Simulation summary

crystal	space group	system	theory	remark	result	expt.
monoclinic MoY₂O₆	-	-	derived from the study of a defect (r2SCAN, against HSE06's band edges), and from the study of self-trapping (r2SCAN, with the carrier's self-interaction removed)	-	reaction energy for replacement of a hole by a proton -1.07 eV	-
Rb2AgNbSe4	Fddd	-	DD-r2SCANH with spin-orbit coupling	-	calculated energy gap 3.3 eV	-
Be₂Ge₂As₃P	C2	-	HSE06	-	calculated energy gap 1.3 eV	-
BaNi₃Si₂ (barium nickel silicide)	P6₃/mmc	-	PBEsol	-	shear modulus G 39 GPa; E 105 GPa	-
intermetallic CaPtZn₂	Pnma	-	r2SCAN	-	shear modulus G 23 GPa; E 64 GPa	-
In27BiP26	F-43m	-	an optimally tuned hybrid (PBE-based)	-	tuned amount of Fock exchange in the short range 25.1 %; second central moment of the Wannier function used in the tuning procedure 3.36 Å²	-
intermetallic MoRu₃(101̄1) surface	P6̄m2	-	LDA	-	surface formation energy 3.4 J/m^2	-
intermetallic LiRhAl₂	Fm3̄m	-	r2SCAN+rVV10	-	B_0 132 GPa	-
α-YDS	-	P(Si) defect	the study of a defect in HSE06 (with r2SCAN's lattice and size correction)	-	E_A − E_VBM of the defect (HSE06) 4.76 eV; depth of the deepest CTL from the closest band edge (HSE06 hybrid functional) 1.79 eV; impurity donor depth below the bottom of the conduction band with the HSE06 hybrid functional 1.79 eV	-
intermetallic MgPd(101) surface	P4/mmm	slab: large	RPBE	relaxed again to a c axis 8% shorter than its try's	E_ads(H) from RPBE -0.227 eV; energy of adsorption of CO (GGA-RPBE) -0.78 eV; energy of adsorption of H minus that of CO using the Hammer–Hansen–Nørskov revised PBE (RPBE) functional 0.55 eV	-
Sc2PtGe	P21/m	neutral Pt vacancy	r2SCAN	-	change in total supercell magnetisation on introducing a vacancy 0.75 μB	-
VCr₂C (vanadium chromium carbide)	Cmcm	(041) surface plane, spin-restricted	r2SCAN	-	surface formation energy 3.2 J/m^2	-
VSCl	C2/m	-	HSE06+D3	the magnetic order is undecided	maximum local moment m_max 1.74 μB; saturation magnetization 0.41 T; energy advantage of parallel spin alignment over the best alternative arrangement 1 meV per magnetic atom	-
intermetallic Li₁₂Ag₆In(325̄1) surface	R3̄	-	r2SCAN	-	WF 3.5 eV	-
Rb₂CdO₂ (rubidium cadmium oxide)	Pbcn	-	G0W0@r2SCAN, before the exciton	-	calculated E_g (G0W0, no excitonic correction) 3.20 eV	-
K₂Ti₈O₁₇ (potassium titanium oxide)	C2/m	-	r2SCAN+U	-	mass density 3.41 g/cm³; energy above the convex hull of competing phases 16 meV per atom	-
intermetallic Fe₅Ga₃	Fmm2	-	r2SCAN	-	elongation of the equilibrium crystal habit 1.05; particle flatness (Wulff model) 1.02; surface area fraction of the dominant form on the equilibrium crystal shape 34 %; Wulff-shape surface energy Σγ_hkl A_hkl/ΣA_hkl 1.492 J/m^2; energy of formation for a particle 5 nanometres in size 0.092 eV atom⁻¹; sphericity Ψ of the equilibrium particle shape 0.92	-
TaTe3	Cmcm	-	rev-vdW-DF2	-	volume 27 A^3/atom	-
Bi₄MnFe₃O₁₂ (bismuth manganese iron oxide)	P1	-	r2SCAN	-	mass density 8.35 g/cm³; atomisation energy per atom 4.52 eV atom⁻¹	-
W₅CoB₁₈ (tungsten cobalt boride)	P3m1	-	r2SCAN	-	magnetic moment 0.0 Bohr magnetons per atom	-
Li₄Mo₃O₈ (lithium molybdenum oxide)	C2	-	r2SCAN+U	-	enthalpy of formation -2.1 eV atom⁻¹	-
SrAl2Ge2	P-3m1	(10-11) surface	r2SCAN	-	surface formation energy 0.6 J/m^2	-
Pb₅Bi₂S₈ (lead bismuth sulfide)	C2/m	-	r2SCAN	-	enthalpy of formation -0.6 eV atom⁻¹	-
Ti₄TaC₄ (titanium tantalum carbide)	I4/m	-	r2SCAN	-	elongation of the equilibrium crystal habit 1; particle flatness (Wulff model) 1.14; surface area fraction of the dominant form on the equilibrium crystal shape 63 %; Wulff-shape surface energy Σγ_hkl A_hkl/ΣA_hkl 2.038 J/m^2; energy of formation for a particle 5 nanometres in size -0.681 eV atom⁻¹; sphericity Ψ of the equilibrium particle shape 0.82	-
Tl₃SiTe₃	P1̄	-	r2SCAN+rVV10	-	mass density 7.25 g/cm³; energy above the convex hull of competing phases -28 meV per atom; atomisation energy per atom 3.06 eV atom⁻¹	density 7.37 g/cm³ (triclinic, X-ray density from lattice parameters)
silicon monosulfide	Cmcm	-	HSE06	-	calculated direct band gap 0.79 eV	-
Mn₄FeGe (manganese iron germanide)	P6̄m2	-	r2SCAN	-	shear modulus G 63 GPa; E 156 GPa	-
B2 RhAl	Pm-3m	-	RPA on RPBE's orbitals, for r2SCAN's lowest face	-	surface formation energy calculated within the random-phase approximation (RPA) 2.16 J/m^2	-
MnSr₂SbO₆	I4/m	neutral V(Mn) defect, Mn-rich growth conditions	r2SCAN+U	-	energy of formation 7.2 eV	-
CuPdAsSe2	Cmc21	-	r2SCAN+rVV10	-	enthalpy of formation -0.3 eV atom⁻¹	-
Nb₃Cu₁₂SbTe₁₆	I4̄3m	-	HSEsol	-	magnetic moment 0.0 Bohr magnetons per atom	-
NiSi64	R-3m	interstitial C	r2SCAN	with the framework broken	E_bind (single C interstitial) -2.80 eV	-